Calculated properties

Pb2CGe in P3m1
functional: PET-OMAD-S (machine-learned potential)
lowest zone-center optical phonon frequency (negative if imaginary): 38.21 1/cm

hexagonal Pd2PtNiGe2 in P-6m2
functional: DFT-LDA
near-Fermi-level density of states (DOS, window half-width ≈ 0.2 eV): 0.525 states/eV per atom

Zn2CdWO6 in Imm2
functional: SevenNet-0 (machine-learned potential)
volume per atom: 16 Å³/atom

cinnabar (mercury sulfide) in P3_221, -1% biaxial strain in the (0001) plane
functional: revPBE+D3(BJ)
lowest zone-center optical phonon frequency (negative if imaginary): 34.97 1/cm

cubic Y3ScCu4 in Im-3m
functional: DFT (PBE)
near-Fermi-level density of states (DOS, window half-width ≈ 0.2 eV): 0.659 states/eV per atom

orthorhombic PdNiGe2 in Pmn2_1
functional: DFT (PBE)
volume per atom: 15 Å³/atom

monoclinic ordered AlP0.25As0.25Sb0.5 in Cm, -1% biaxial strain in the (100) plane
functional: HSE06@PBE
computed Eg: 1.1 eV

orthorhombic ordered Sn0.5Ge0.5S in Pmn2_1, +3% shear strain between [001] and [010]
functional: DFT-LDA
computed Eg: 0.7 eV

spinel zinc gallate in Fd-3m, +2.4% uniaxial strain along [111]
functional: HSE06@PBE
computed Eg: 4.1 eV

hexagonal Ti3Co3Ge2Si in P-6
functional: MACE-MPA-0 (machine-learned potential)
Voigt–Reuss–Hill shear modulus: 71.92 GPa
polycrystalline Young's modulus (Hill): 190.5 GPa
elastic constant C11: 252.2 GPa
elastic constant C12: 123.6 GPa
elastic constant C13: 157.2 GPa
elastic constant C33: 249.7 GPa

monoclinic Ta3Ag in P2/m
functional: DFT (PBEsol)
volume per atom: 17 Å³/atom

orthorhombic Pt5NiGe3Si in Amm2, -2% uniaxial strain along [100]
functional: MACE-MPA-0 (machine-learned potential)
volume per atom: 16 Å³/atom

GeSiCSn in Pmm2, at 16 GPa
functional: DFT-LDA
near-Fermi-level density of states (DOS, window half-width ≈ 0.2 eV): 0.233 states/eV per atom
average band velocity magnitude at EF: 8.882 10⁵ m/s

tetragonal Ba3ZrTi2O9 in P4/mmm, +1.5% shear strain between [100] and [001]
functional: r2SCAN meta-GGA
electron band mass: 0.71 m0

rhombohedral Fe2MnNi in R-3m
functional: DFT (PBEsol)
remark: doubtful
near-Fermi-level density of states (DOS, window half-width ≈ 0.2 eV): 1.301 states/eV per atom
average band velocity magnitude at EF: 2.904 10⁵ m/s
spin polarisation of the electronic states near the Fermi level: -9.50 %
maximum local spin moment: 1.331 Bohr magnetons

cubic Ti6Co16Ge7 in Fm-3m
functional: DFT (PBE)
total magnetic moment per atom: 0.0 μB per atom